With r2SCAN+rVV10, we obtain for a C atom (in CO; bonded to O, and to 3 Pt of the surface) of the adsorbed product of the step CCTBA → CO* + C11H10Co2O5* (CCTBA dissociates at its Co-C bond) on adsorbate-free Pt (111) facet (0.94 nm⁻² coverage) (remark: the program warned about the relaxation's electronic state; the product may have lower forms) an interatomic distance between bonded C and O atoms of 1.18 Å, a minimum C–Pt bond distance to the substrate of 2.08 Å, a longest C–Pt bond length to the surface of 2.12 Å and a height above the topmost non-hydrogen atom of the adsorbate-free surface of 1.4 Å.
With r2SCAN meta-GGA, we obtain for interstitial silicon in Al7BN8 (Cm) (ordered phase of the alloy) (remark: this charge state isn't settled) a Bader charge of the Si atom in charge state 0 of 3.04 e.